{"compound": "interstitial H in amorphous In-Sn-Zn oxide (In:Sn:Zn = 1:1:1)", "system": "mean over sites", "method": "DFT-HSE06", "remark": "a learned potential made the glass; not checked against measurements; some of its traps are shallow in r2SCAN, and may ionise in a larger cell", "energy as a hydroxyl beside two trapped electrons less that as a hydride (charge -1) [eV]": -0.55}
{"compound": "interstitial H in amorphous In-Sn oxide (In:Sn = 5:1)", "system": "mean over sites", "method": "HISS", "remark": "a learned potential made the glass; not checked against measurements; some of its traps are shallow in r2SCAN, and may ionise in a larger cell", "energy as a hydroxyl beside two trapped electrons less that as a hydride (charge -1) [eV]": -0.44}